Calculated properties

| compound | case | theory | remark | relative energy with respect to AbA BaB stacking [meV per unit cell] | interlayer gap Δz between the interfacial atomic planes [Å] | out-of-plane potential difference (top minus bottom, in vacuum) [mV] | interlayer shear phonon frequency with the layers treated as rigid [cm-1] | LB mode frequency (rigid-layer approximation) [cm-1] | Δn_e transferred from the lower to the upper layer [×10¹² cm⁻²] |
|---|---|---|---|---|---|---|---|---|---|
| two-layer vdW heterostructure stacked AbA CbC with WSe2 beneath MoSSe (Se-Mo-S from the bottom) | atomic planes listed from the bottom, A/B/C for anions, layers strained to share one in-plane unit cell | r²SCAN+rVV10 | not checked against measurements | 23.35 | 3.394 | -753.7 | 10.8 | 26.2 | 0.65 |